{"compound": "PdCo5Se8", "space_group": "F-43m, cubic", "method": "r2SCAN", "states at the Fermi level [per eV per atom]": 0.39}
{"compound": "Pd2CaSb", "space_group": "Pnma, orthorhombic", "method": "r2SCAN", "states at the Fermi level [per eV per atom]": 0.30}